Formula, Symmetry, System, Theory, avg. NN distance rNN [Å], Vertical distance between the film's topmost and bottommost nuclei [Å], Shortest interatomic distance [Å]
Ba2ZnSn, Fm-3m, "(110) surface, 5.8 Å film", PBEsol, 3.378, 3.262, 3.356